Calculated properties

- NbH3Cp2 adsorbed on Si-terminated NbSi2(10-12) precovered with 4.9 I per nm², 2.05 nm² cell: RPBE//rev-vdW-DF2 (remark: the same calculation in rev-vdW-DF2 missed its lab check on clean surfaces; the surface itself rearranges) adsorption energy E_ads (negative = bound) 0.47 eV, shift in adsorption energy vs. the clean surface (positive if weaker) 0.62 eV
- Σ5 (210)[001] symmetric tilt grain boundary in L1_2-type Al3Sc doped with interstitial hydrogen, 2.68 solute atoms per nm²: PBEsol + Landauer transport (remark: the same calculation in r2SCAN missed its lab check on pure metals' clean boundaries; may not be converged) change in specific resistance relative to the clean grain boundary 0.22 fΩ m², RA 1.70 fΩ m², average reflection probability R 49.6 %, Landauer conductance divided by cross-sectional area 0.2917 ×10¹⁵ S/m²
- a 5-layer stack of BN in Ab Bc Cb Ba Ab stacking, sites lettered from the bottom, anions in capitals: r²SCAN+rVV10 lattice constant a (taken from the isolated layer and kept fixed) 2.498 angstrom
- amorphous InGaO_x (In/Ga = 1/1), O atom (bonded to 2 In and 2 Ga at 1.88 to 2.37 Å), defect-free, quenched sample 3: r2SCAN (remark: such values missed their lab check; a learned potential made the glass) ¹⁷O QCC (C_Q) -2.29 MHz, asymmetry parameter of the nuclear quadrupole interaction 0.87
- amorphous In-Ga-Zn oxide (In:Ga:Zn = 1:1:4), In atom (bonded to 5 O; 3.78 Å from the defect) at an O vacancy (charge +2; the missing O was bonded to 1 In and 3 Zn; nearest metals In at 1.6 Å, Zn at 2.5 Å, Zn at 2.5 Å, Zn at 2.7 Å and Ga at 3.0 Å): r2SCAN (remark: such values missed their lab check, which had only other elements; a learned potential made the glass) ¹¹⁵In NQCC (C_Q) 165 MHz, asymmetry parameter of the nuclear quadrupole interaction 0.47
- a-In–Ga–Zn–O with cation ratio In:Ga:Zn = 1:3:6, In atom (bonded to 5 O; 3.77 Å from the defect) at an O vacancy holding one H (charge -1; as H on metal; the missing O was bonded to 1 Ga and 3 Zn; nearest metals Ga at 1.7 Å, Zn at 2.0 Å, Zn at 2.7 Å, Zn at 3.1 Å and Zn at 3.2 Å): r2SCAN (remark: such values missed their lab check, which had only other elements; a learned potential made the glass; it may ionize in a larger cell; metals trap two of the electrons, and in HSE06 such forms are almost never as stable as charge +1) ¹¹⁵In NQCC (C_Q) -179 MHz, asymmetry parameter of the nuclear quadrupole interaction 0.50
- wurtzite AlN co-doped with Zn (8.33% of cation sites) and Hf (8.33% of cation sites), (0001) film at +3% biaxial strain, one quasi-random Al40Zn4Hf4N48 cell: PBEsol (remark: the same calculation in r2SCAN+rVV10 missed its lab check) ε∞,⊥ 5.10, out-of-plane optical dielectric constant (parallel to c) 5.42
- a-In–Ga–Zn–O with cation ratio In:Ga:Zn = 3:2:1, H atom (of a hydroxyl; nearest O at 0.984 and 1.76 Å; its O has In at 2.04 Å (which has 5 O), In at 2.16 Å (6 O)) at interstitial H (charge -1; as a hydroxyl; nearest metals In at 2.6 Å, In at 2.7 Å, In at 2.9 Å, In at 2.9 Å and Ga at 3.2 Å): r2SCAN (remark: such values missed their lab check, which had only other elements; a learned potential made the glass; it may ionize in a larger cell; metals trap two of the electrons, and in HSE06 such forms are almost never as stable as charge +1) quadrupolar coupling C_Q(²H) 0.231 MHz, asymmetry parameter of the nuclear quadrupole interaction 0.09
- alpha-Al2O3 [R-3c], N_i, charge -1, C1 symmetry, local vibrational mode: the highest of 2, mainly a stretch of O-N: r2SCAN fraction of the mode's kinetic energy on one O atom 1.49 Å from the defect N atom 0.51, fractional contribution of the defect's nitrogen atom to the kinetic energy of the mode 0.37, squared amplitude of the normalized mass-weighted eigenvector on an O atom close to the defect 0.08, angle between the c axis and the displacement of the defect N atom 45 °
- orthorhombic (Pca2_1) HfO2(001) ferroelectric capacitor with Pt(111) electrodes at zero bias, 8 cation planes thick, fcc Pt strained to fit the film, abrupt single-domain model, polarization counted from cubic fluorite: self-consistent HSE06 on r²SCAN+rVV10 geometries (remark: not checked against measurements; the electrode is strained by up to 6.2%; an electrode reconstructed; a hybrid is unreliable in the metal) out-of-plane internal field E_int in the film (positive if parallel to the polarization) 1.1 MV/cm
- gaseous GeCl3(O2CH), name: trichloro(formato)germane: binary-encounter-Bethe (BEB) theory on Hartree-Fock orbitals with an ωB97M-V threshold (remark: not checked against measurements) σ_max (total electron-impact ionization) 15.5 Å², energy of the electron-impact ionisation cross-section maximum 80 eV
- diamond cubic Si [Fd-3m], S on Si's site next to Sn on Si's site, net spin 1 μB at charge +1 and 0 μB at charge 0: HISS (remark: such values missed their lab check) relaxation energy in charge state +1, from the equilibrium geometry of charge state 0 0.02 eV, Huang–Rhys factor S for relaxation in charge state +1 from the geometry of charge state 0 0.51, effective phonon energy at charge +1, +1/0 configuration coordinate 34 meV, relaxation energy in charge state 0, from the equilibrium geometry of charge state +1 0.02 eV, Huang–Rhys factor S for relaxation in charge state 0 from the geometry of charge state +1 0.49, effective phonon energy at charge 0, +1/0 configuration coordinate 33 meV